* ZnNi8Si2 (Immm, no. 71): MACE-MPA-0 (machine-learned potential) G_VRH 68.42 GPa, polycrystalline Young's modulus (Hill) 181.9 GPa, Hill-averaged Poisson ratio 0.329, speed of sound (longitudinal, polycrystalline) 5.851 km/s, S-wave velocity of the polycrystalline material 2.952 km/s, Debye temperature from elastic wave velocities 438.3 K